With hybrid DFT (HSE06), we obtain for the F$_\text{S}$ defect in S3 Se1 Zn4 (P-43m) (an ordered alloy, with the pure elements as reservoirs) (remark: not checked against measurements) a formation energy (E$_F$ = E$_g$/2) of -1.06 eV, a favoured charge state with the Fermi energy at the middle of the band gap of 1 e, a formation energy at the VBM for charge state +1 of -2.58 eV and a formation energy at the VBM for charge state -1 of 2.05 eV.
Calculations on interstitial Ag in YAG (Y3Al5O12) (Ia-3d) (with the pure elements as reservoirs) with rev-vdW-DF2 with HSE06 band edges (remark: a lower state may be missing; not checked against measurements) yield a formation energy (E$_F$ = E$_g$/2) of 5.78 eV and a favoured charge state with the Fermi energy at the middle of the band gap of 1 e.
With rev-vdW-DF2 with HSE06 band edges, we obtain for the K$_\text{Pb}$ defect in tetragonal perovskite PbTiO$_3$ (with the pure elements as reservoirs) (remark: not checked against measurements) a formation energy (E$_F$ = E$_g$/2) of -1.48 eV and a favoured charge state with the Fermi energy at the middle of the band gap of -1 e.
With rev-vdW-DF2 with HSE06 band edges, we obtain for the Cd$_\text{Si}$ defect in Hf1 O4 Si1 (I4$_1$/amd) (with the pure elements as reservoirs) (remark: not converged with the cell's size; not checked against measurements) a formation energy (E$_F$ = E$_g$/2) of 8.60 eV and a favoured charge state with the Fermi energy at the middle of the band gap of -2 e.